DFT results

We ran MS0 on ScYAlN3 (space group P-3m1) and found that its effective mass of electrons is 0.32 m0. We ran HSE06 on MgCd3Te4 (space group #156) and found that its formation energy is -0.71 eV atom⁻¹.